DFT results

Formula & Case & Theory & Remark & net Bader charge of the oxygen atom in the ground state [e] & Final-state partial charge on O from Bader analysis, including the charge of the core hole [e] \\
\hline
hydroxylated monoclinic HfO2(-111), with 2.3 terminal OH and 2.3 bridging OH per nm² & surface O atom (bonded to H and 2 Hf; 0.3 Å below the adsorbate-free surface's top heavy atom) beside the adsorbed product of the step O-Hf(OtBu)3* + H2O → O-Hf(OH)(OtBu)2* + tBuOH (earlier: Hf(OtBu)4 binds at O-H and loses OtBu as tBuOH), coverage 0.76 per nm² & r2SCAN on r2SCAN+rVV10 geometries & the product may have lower forms & -1.29 & -0.82 \\